{"compound": "Ge3Si", "space_group": "P21/m", "method": "GFN1-xTB (tight binding)", "lowest optical phonon at the zone centre (negative if imaginary) [cm⁻¹]": 45.55}
{"compound": "CoPd5 intermetallic", "space_group": "P-6m2", "method": "r2SCAN+rVV10", "net moment [μB per atom]": 0.66}
{"compound": "A15 NiV3", "system": "-2% uniaxial strain parallel to [111]", "method": "SG4", "calculated band gap [eV]": 0.00, "experiment": "unstrained NiV3 (A15, Pm-3n): band gap = 0 eV (a metal, no gap)"}
{"compound": "Nb2CoCu intermetallic", "space_group": "I4/mmm", "system": "+1.5% uniaxial strain parallel to [110]", "method": "MACE-MPA-0 (machine-learned potential)", "energy relative to the unstrained cell [meV/atom]": 1.221, "uniaxial stress, positive in tension [GPa]": 1.691}
{"compound": "tin antimonide SnSb3", "space_group": "I4/mmm", "method": "DFT-PBEsol", "remark": "doubtful", "mean Fermi velocity [10⁵ m/s]": 8.958}
{"compound": "C6H6In2F2O4", "space_group": "P-1", "system": "pressurized to 2 GPa", "method": "r2SCAN+D3(BJ)", "volume [Å³ per atom]": 9.9}
{"compound": "moganite (silicon(IV) oxide)", "system": "under +3% shear between [010] and [001]", "method": "DFT-r2SCAN", "energy relative to the unstrained cell [meV/atom]": 0.488, "shear stress [GPa]": 0.409}
{"compound": "Ru7Co", "space_group": "Fm-3m", "method": "RPA@PBEsol", "remark": "doubtful: it includes the strain energy of another functional's geometry", "energy of formation [eV per atom]": 0.16}